Computed values

ZrAuGa (space group P3m1), neutral Ga vacancy, 54-atom cell | r²SCAN+SOC | DOS within ~0.4 eV of E<sub>F</sub>: 0.348 states/eV per atom
MnZnF<sub>4</sub> (space group Pnc2), neutral zinc antisite on the manganese site (Zn<sub>Mn</sub>), 24 atoms per supercell | r2SCAN (remark: not the ground state) | total magnetization of the cell: 15 Bohr magnetons | max. atomic spin moment m<sub>s</sub>: 4.404 Bohr magnetons
(100)-oriented WTiO<sub>4</sub> surface (space group P2<sub>1</sub>2<sub>1</sub>2), 9.3 Å thick | LDA | electron affinity χ: 5.5 eV
Cs<sub>2</sub>Tl<sub>3</sub>Cl<sub>5</sub> (space group C2/m) | MACE-MPA-0 (machine-learned potential) | minimum optical phonon frequency ω<sub>min</sub> at the Γ point (imaginary modes negative): 12.63 cm-1